Ba2BiVN4 (P4mm) by WC -> density of states within about 0.2 eV of the Fermi level 0.163 states/eV per atom
CrOsCo<sub>4</sub>Al<sub>2</sub> (R-3m, rhombohedral) by HSE06 -> density of states within about 0.2 eV of the Fermi level 0.272 states/eV per atom, spin polarisation near the Fermi level 38.06 %, largest spin moment on one atom 2.078 μB
Au<sub>7</sub>Ge (Fm-3m, cubic) by r2SCAN+rVV10 (remark: doubtful) -> density of states within about 0.2 eV of the Fermi level 0.295 states/eV per atom
Ti3MoAl2 (P-3m1), -0.75% uniaxial strain along [0001] by HSE06 (remark: doubtful: the average over energy may be far from the value at the Fermi level itself, and can even change the other way) -> density of states within about 0.2 eV of the Fermi level 0.214 states/eV per atom
NpAsS (P4/nmm, tetragonal), (001) in-plane biaxial strain of +1.5%, no out-of-plane cell relaxation by r2SCAN+SOC -> density of states within about 0.2 eV of the Fermi level 0.653 states/eV per atom, largest spin moment on one atom 3.549 μB, largest orbital moment on one atom, in size 1.432 μB
bcc elemental silver by WC -> density of states within about 0.2 eV of the Fermi level 0.281 states/eV per atom, mean Fermi velocity 13.70 10⁵ m/s
Sr<sub>2</sub>Au<sub>3</sub>ZnGa<sub>4</sub> (P-4m2, tetragonal) by AM05 -> density of states within about 0.2 eV of the Fermi level 0.435 states/eV per atom
Ni2CuIn2 (P-3m1), +3% biaxial strain in the (0001) plane by HSE06 -> density of states within about 0.2 eV of the Fermi level 0.390 states/eV per atom
SrNi2P2 (I4/mmm), +2.4% biaxial strain in the (110) plane, other dimensions held by rMS-RPBEl -> density of states within about 0.2 eV of the Fermi level 0.614 states/eV per atom, energy relative to the unstrained cell 8.381 meV/atom, mean in-plane stress, positive in tension 3.454 GPa
Ca<sub>2</sub>LiPt<sub>4</sub>Ge<sub>3</sub> (P-4m2, tetragonal) by MS-B86bl -> density of states within about 0.2 eV of the Fermi level 0.509 states/eV per atom
Mg<sub>4</sub>Pt<sub>2</sub>PdAu (R-3m, rhombohedral) by SOGGA11 -> density of states within about 0.2 eV of the Fermi level 0.334 states/eV per atom
TiMoN<sub>2</sub> (R-3m, rhombohedral) by r2SCAN -> density of states within about 0.2 eV of the Fermi level 0.517 states/eV per atom, mean Fermi velocity 5.362 10⁵ m/s
ZrTi<sub>2</sub>MoZn<sub>2</sub> (Cmmm, orthorhombic), +3% axial strain in the [001] direction by MN15-L -> density of states within about 0.2 eV of the Fermi level 0.836 states/eV per atom
Mg<sub>2</sub>Zr<sub>2</sub>Mn (I4/mmm, tetragonal) by PBEsol -> density of states within about 0.2 eV of the Fermi level 0.753 states/eV per atom
MnFe<sub>4</sub>Ni<sub>3</sub> (C2, monoclinic) by r2SCAN -> density of states within about 0.2 eV of the Fermi level 0.703 states/eV per atom, spin polarisation near the Fermi level -61.32 %, largest spin moment on one atom 3.554 μB
ordered Hf<sub>0.2</sub>Zr<sub>0.8</sub>Zn (P4/mmm, tetragonal), ε = +1.6% along [100], all other strain components zero by vdW-DF -> density of states within about 0.2 eV of the Fermi level 0.312 states/eV per atom
cobalt arsenic sulfide (Pmn2<sub>1</sub>, orthorhombic), starting from the P21 structure by revTPSS -> density of states within about 0.2 eV of the Fermi level 0.069 states/eV per atom
TiAl<sub>7</sub> (Fm-3m, cubic), ε<sub>biax</sub> = -1% in the (001) plane by LDA -> density of states within about 0.2 eV of the Fermi level 0.647 states/eV per atom, energy relative to the unstrained cell 1.386 meV/atom, mean in-plane stress, positive in tension -1.427 GPa
Ti<sub>2</sub>Ni<sub>3</sub> (Cmcm, orthorhombic), +2% axial strain in the [100] direction by SG4 -> density of states within about 0.2 eV of the Fermi level 0.774 states/eV per atom, energy relative to the unstrained cell 3.008 meV/atom, uniaxial stress, positive in tension 4.091 GPa
antiperovskite Co<sub>3</sub>CuN by WC -> density of states within about 0.2 eV of the Fermi level 1.280 states/eV per atom, spin polarisation near the Fermi level -70.41 %, largest spin moment on one atom 1.310 μB
Fe<sub>6</sub>NO (R-3, rhombohedral) by r2SCAN -> density of states within about 0.2 eV of the Fermi level 0.525 states/eV per atom, spin polarisation near the Fermi level -50.89 %, largest spin moment on one atom 2.924 μB
ordered ZrTa<sub>0.5</sub>Nb<sub>0.5</sub>Ge (Immm, orthorhombic), ε<sub>biax</sub> = +2.4% in the (001) plane by PBEsol (remark: doubtful: the average over energy may be far from the value at the Fermi level itself, and can even change the other way) -> density of states within about 0.2 eV of the Fermi level 0.512 states/eV per atom
ordered SrPd<sub>2</sub>As<sub>1.5</sub>Sb<sub>0.5</sub> (P-4m2, tetragonal) by LAK -> density of states within about 0.2 eV of the Fermi level 0.467 states/eV per atom
LaPd<sub>2</sub>SbAs (P4/nmm, tetragonal) by r2SCAN+SOC -> density of states within about 0.2 eV of the Fermi level 0.321 states/eV per atom